Simulation summary

- CuSn$_2$SeS$_3$ (R$\bar{3}$m): DFT-r2SCAN mean Bader basin volume (Cu) 14.7 Å³, mean Bader basin volume (Sn) 16.8 Å³, mean Bader basin volume (Se) 29.5 Å³, mean Bader basin volume (S) 25.6 Å³